Calculated properties

1. B2CaPt6 in P6/mmm: r²SCAN E_form -0.65 eV/atom
2. Si2TaTi3 in Cmmm: HSE (remark: doubtful: it includes the strain energy of another functional's geometry) E_form -0.56 eV/atom
3. AuPdZn in I4mm: r²SCAN E_form -0.36 eV/atom
4. ScIn2AlN4 in Pmm2: r2SCAN+D3(BJ)-ATM E_form -0.79 eV/atom
5. BaCuZn2 in R3m: GGA-PBEsol E_form -0.15 eV/atom
6. Ba2Br3ClH2 in Pm: N12 E_form -1.67 eV/atom
7. KORb in F-43m: r²SCAN E_form -1.13 eV/atom
8. CdNi2Ga in P4/mmm: DFT-LDA (remark: doubtful: it includes the strain energy of another functional's geometry) E_form -0.24 eV/atom
9. SrRu2As2 in I4/mmm: SevenNet-0 (machine-learned potential) E_form -0.68 eV/atom
10. YRu2Ga2C in P4/mmm: r²SCAN E_form -0.49 eV/atom
11. As5In6P in C222: PET-OMAD-S (machine-learned potential) E_form -0.20 eV/atom
12. MgPb3S2Se2 in R3m: MACE-MPA-0 (machine-learned potential) E_form -0.71 eV/atom
13. MgTaCu2 in P4/mmm: MACE-MPA-0 (machine-learned potential) E_form 0.03 eV/atom
14. Mg3Zn2O5 in R-3m: revTPSS (remark: doubtful: it includes the strain energy of another functional's geometry) E_form -2.21 eV/atom
15. As4Ga4InP in Imm2: r²SCAN E_form -0.43 eV/atom
16. Hg4SSe3 in P-4m2: r²SCAN E_form -0.24 eV/atom